hexagonal SrZnOTe in P6₃mc, (112̄0)-oriented surface, 4.2 Å thick film by HSE06 -> ionization potential 5.56 eV
BaSrCdAs2 in Cmc21, (110) surface, 8.7 Å film by r²SCAN+D4 -> ionization potential 2.91 eV
tetragonal CdZn₄O₅ in I4̄, (100)-oriented surface, 3.7 Å thick film by PBEsol -> ionization potential 6.35 eV
chalcopyrite ZnSnN2 in I-42d, (110) surface, 5.0 Å film by r²SCAN+SOC -> ionization potential 5.45 eV
Ba2PdO3 in Immm, (001) surface, 6.6 Å film by r2SCAN -> ionization potential 2.40 eV
Ge2Si in I41/amd, (101) surface, 11.6 Å film, hydrogen-capped by AM05 -> ionization potential 4.25 eV
laurionite-type HPbOI, (010)-oriented surface, 8.3 Å thick film by PBEsol -> ionization potential 5.34 eV
monoclinic SrMg₃SnN₄ in Cm, (010)-oriented surface, 5.2 Å thick film by HSE06 -> ionization potential 4.18 eV
tetragonal CsClF in I4/mmm, (110)-oriented surface, 12.0 Å thick film by r²SCAN+SOC -> ionization potential 6.31 eV
orthorhombic IrBiS in Pca2₁, (100)-oriented surface, 6.1 Å thick film by MVS -> ionization potential 4.78 eV
SnGe2 in Imma, (100) surface, 8.4 Å film, hydrogen-capped by HSE06 -> ionization potential 4.70 eV
InGaAl3Sb5 in Imm2, (010) surface, 4.4 Å film by r2SCAN -> ionization potential 5.13 eV
ZrSn2Se6 in P-31m, sheet, 1 layer by r2SCAN -> ionization potential 6.43 eV
trigonal Li₂PtBr₆ in P3̄1m, free-standing 2D crystal, 2L by r²SCAN+D3(BJ) -> ionization potential 7.28 eV
monoclinic SrYCuS₃ in P2₁/m, (010)-oriented surface, 7.7 Å thick film by r2SCAN -> ionization potential 4.85 eV
trigonal Ra₂SrPo₃ in P3̄m1, (101̄0)-oriented surface, 17.4 Å thick film by TM -> ionization potential 4.18 eV